DFT results

Task: estimate the r2SCAN+rVV10 result for polar orthorhombic ZrO2 (space group 29) with cation-site Lu at 18.8% and compensating O vacancies on 4.69% of the O sublattice (zero stress, one Zr26Lu6O61 special quasirandom structure (SQS)) (remark: the polar phase is strongly distorted).
Answer: density 6.652 g/cm³ and effective polar phonon frequency 268 cm-1

Task: estimate the rev-vdW-DF2//r2SCAN+rVV10 result for dicarbonyl(cyclopentadienyl)cobalt adsorbed on amorphous Al2O3 with 7.2 OH per nm² (1.11 nm² cell) (remark: not checked against measurements; includes a surface proton's move; one patch of a glass that a learned potential made; the slab has a lower form).
Answer: molecular adsorption energy (negative if bound) -0.77 eV

Task: estimate the r2SCAN+rVV10 result for polar orthorhombic HfO2 (space group 29) with cation-site La at 6.25% and compensating O vacancies on 1.56% of the O sublattice ((111) film, ε_xx = ε_yy = +2%, single SQS cell (Hf30La2O63)) (remark: not checked against measurements).
Answer: mean static permittivity (at fixed strain) 25.3, static permittivity normal to the film (at fixed strain) 23.5, mean optical permittivity 4.69, static permittivity along the long axis a (at fixed strain) 21.2, static permittivity along b (at fixed strain) 26.1 and static permittivity along the polar axis c (at fixed strain) 28.7

Q: What does r2SCAN+rVV10 give for Sr-site-substituted SrTiO3 in the perovskite structure (6 Ba per 8 f.u.) (single stress-free SQS cell, Cm) (remark: not checked against measurements)?
A: The largest displacement of O from its ideal site is 0.05 Å.

Task: estimate the B3LYP-D4/C-PCM result for the first intermediate in Zr–O bond rupture by aqueous HF2⁻ attack on a Zr(OH)2F–OZr(OH)3 cluster representing ZrO2 (3 further explicit waters, etchant at 1 mol/L, a path on which the metal first binds the new group; at this point: with the bond whole and a new group other than water on the metal).
Answer: Zr-O distance (bond to the leaving group) 2.167 Å

Task: estimate the r2SCAN+rVV10 result for a surface In atom (bonded to 5 O, and to O of the adsorbate; 1.2 Å below the adsorbate-free surface's top heavy atom) beside the adsorbed product of the step O-ZrCl3* + H2O → O-ZrCl2(OH)* + HCl (earlier: ZrCl4 binds at O-H and loses Cl as HCl) on amorphous InGaZnO4 with a surface OH density of 6.9 nm⁻² (surface concentration Γ = 0.86 nm⁻²) (remark: one small patch, and a learned potential made the glass; the surface is metastable, as it has a lower form; the product may have lower forms).
Answer: shortest bond length In-O 2.07 Å, longest bond length In-O 2.31 Å and bond length In-O (to the adsorbate) 2.19 Å

Q: What does r2SCAN+rVV10 give for a surface O atom (bonded to 2 H and Ga; donating an H bond to Cl, donating an H bond to O; level with the adsorbate-free surface's top heavy atom) beside the adsorbed product of the step O-H* + HfCl4 → O-HfCl3* + HCl on GaN(0001), with OH on three in four of the top Ga atoms and H2O on the rest (coverage 0.95 per nm²) (remark: the slab has an unscreened polarization field; the surface is metastable, as it has a lower form; the product may have lower forms)?
A: The shortest bond length O-H is 0.99 Å, the longest bond length O-H is 1.02 Å, the bond length O-Ga is 1.93 Å, the hydrogen-bond length from H to its acceptor (donated to Cl) is 2.09 Å and the hydrogen-bond length from H to its acceptor (donated to O) is 1.61 Å.

Q: What does r2SCAN + a Boltzmann size-effect model give for MoPt2-type Ni2V (monocrystalline with (001) top facet, current flow along [100], zero surface specularity) (remark: not checked against measurements; its bulk resistivity comes from a calculation that missed its lab check)?
A: The thin-film resistivity at 295 K (5 nm thick) is 11.3 μΩ cm, the thin-film resistivity at 295 K (10 nm thick) is 10.2 μΩ cm and the thin-film resistivity at 295 K (20 nm thick) is 9.65 μΩ cm.

Q: What does r²SCAN give for S solute atom at an Si lattice site, coherent TB on (111), in CSi in F-43m, #216 (rotational twin, charge state 0)?
A: The Bader charge of S (on the site nearest the fault plane) is 0.12 e, the distance from S to its nearest atom (on the site nearest the fault plane) is 1.789 Å, the Bader charge of S (far from the fault) is 0.12 e, the distance from S to its nearest atom (far from the fault) is 1.801 Å and the relaxation volume (far from the fault) is 1.8 Å³.

Task: estimate the r2SCAN-D4/SMD//B3LYP-D4 result for the aqueous cleavage of the Si-O bond of Si(OH)-O at a bridgehead of the cage Si(OSiH2O)3SiH (a cluster model of SiO2) by H3PO4 (3 additional explicit water molecules, 1 M etchant, associative mechanism) (remark: this method missed its lab check).
Answer: Gibbs energy barrier at 25 °C (largest rise from the reactants or any minimum reached first) 65.6 kJ/mol and log10 of the Eyring rate per bond in s⁻¹ (25 °C, 1 mol/L of etchant) 1.3

Q: What does r2SCAN + T-matrix and Boltzmann transport give for a phosphorus interstitial defect (P_{i}) in BN in F-43m, #216 (charge state +3, free-carrier scattering neglected) (remark: this method missed its lab check on dopants that give free carriers; the defect's scattering is probably a little low)?
A: The threshold defect concentration (lowering the lattice thermal conductivity at 300 K by 10%) is 2.9e+18 cm⁻³ and the threshold defect concentration (lowering the lattice thermal conductivity at 300 K by 50%) is 4.1e+19 cm⁻³.

Q: What does HSE06 give for monoclinic (P21/c) HfO2 with Lu on 6.25% of the cation sites and Nb on 6.25% of the cation sites (stress-free, one quasi-random Hf28Lu2Nb2O64 cell) (remark: not checked against measurements)?
A: The mean optical permittivity is 4.33.

Q: What does r²SCAN give for one impact of a neutral 15 eV He atom on bare W(100) slab (incident along the normal, on a line that passes 1.45 Å from W at the top and 1.35 Å from W 1.5 Å below the top, slab at 0 K, at the moment of the greatest force on the projectile) (remark: not checked against measurements; one trajectory, not a mean)?
A: The potential energy (relative to the slab at rest and the projectile far away) is 12.84 eV.

Task: estimate the r2SCAN+rVV10 result for a C atom (bonded to 3 H and C; one of 3 alike) of intact adsorbed GaEt3 on clean (110) surface of molybdenum (surface concentration Γ = 0.89 nm⁻²) (remark: at best metastable, as a reacted form is lower).
Answer: shortest bond length C-H 1.09 Å, longest bond length C-H 1.10 Å, bond length C-C 1.53 Å and height above the adsorbate-free surface's top heavy atom 3.5 Å

Q: What does r2SCAN+rVV10//rev-vdW-DF2 give for Cu(111) slab with an Al(CH3) adsorbate layer (periodic surface cell of 0.9 square nanometres) (remark: not checked against measurements; the surface itself rearranges; at best metastable in rev-vdW-DF2)?
A: The mean formation energy per adsorbate (12.2 per nm², against Al(s), CH4(g) and H2(g)) is 0.53 eV.

Task: estimate the PBE0-D3(BJ) result for gaseous Ru(dmbd)(CO)3 (dmbd: 2,3-dimethylbutadiene).
Answer: shortest Ru-C distance (centre to ligand) 1.912 Å, longest Ru-C distance (centre to ligand) 2.199 Å, intrinsic atomic orbital charge on the central Ru 0.65 e and Bader charge on the central Ru 0.78 e

Q: What does ωB97M-V//ωB97X-D3(BJ) give for gas-phase fragmentation of the HfCl3(OAc)⁻ anion to Cl⁻ and neutral HfCl2(OAc) (remark: not checked against measurements)?
A: The dissociation energy at 0 K is 2.49 eV.

Task: estimate the HSE06 on r2SCAN+rVV10 geometries result for the (11-20)-oriented 180° domain wall in Al0.833B0.167N with the wurtzite structure (armchair IDB, one random alloy configuration, 240 sites) (remark: not checked against measurements).
Answer: wall energy 314 mJ/m² and mean barrier for the wall to move one step, held flat 295 mJ/m²

Q: What does HSE06 on r2SCAN+rVV10 geometries give for ZrO2, o-phase, Pbca, antipolar (coherent with the (001) plane of the polar phase at +2% biaxial strain, in its own most stable orientation) (remark: not checked against measurements)?
A: The calculated band gap is 5.36 eV.

Task: estimate the ωB97X-D3(BJ) result for the reactant complex of the gas-phase abstraction Ru(dmpd)2 + CH3 → Ru(CH3C(CH2)CHC(CH2)CH2)(dmpd) + CH4 (doublet; dmpd: 2,4-dimethylpentadienyl).
Answer: C-H distance (bond that the reaction breaks) 1.10 Å, C-H Mayer bond order (bond that the reaction breaks) 0.95, C-H distance (bond that the reaction forms) 4.44 Å and C-H Mayer bond order (bond that the reaction forms) 0.00

Task: estimate the harmonic transition-state theory on rev-vdW-DF2 result for the splitting of the HF adsorbate into fluorine and hydrogen adatoms on the silicon-terminated (011) face of PtSi (unit-cell edges b < a < c) (remark: this method missed its lab check on barriers).
Answer: log10 of the forward rate constant in s⁻¹ (200 °C) 9.2, log10 of the forward rate constant in s⁻¹ (300 °C) 9.6, log10 of the forward rate constant in s⁻¹ (400 °C) 9.8, log10 of the backward rate constant in s⁻¹ (300 °C, per site at unit coverages) -8.4 and log10 of the reaction probability per collision from the gas (300 °C) -2.4

Q: What does r²SCAN give for a silver dopant on a hafnium site (AgHf) in baddeleyite-type HfO2 (total magnetic moment 0 μB for q = -1 and 1 μB for q = -2) (remark: such barriers missed their lab check, and real ones can be far lower)?
A: The classical capture barrier from the configuration-coordinate curves (electron capture at charge -1) is 0.97 eV and the Marcus capture barrier (electron capture at charge -1) is 0.97 eV.

Task: estimate the HSE06 result for wurtzite AlN alloyed with Gd at 8.33% of the cation sites (zero stress, one Al44Gd4N48 special quasirandom structure (SQS)).
Answer: longitudinal sound speed along c at open circuit 9.57 km/s

Task: estimate the r2SCAN+rVV10 result for one Cr atom on defect-free freestanding single-layer GaS (adatom binding site, substrate supercell of 64 atoms).
Answer: highest filled level relative to the vacuum (on the atom's side) -5.29 eV and lowest empty level relative to the vacuum (on the atom's side) -3.65 eV